Computed values

3C-SiC (No. 216), lead substitutional on silicon by DD-RSH-CAM -> only stable charge state q 0.00 e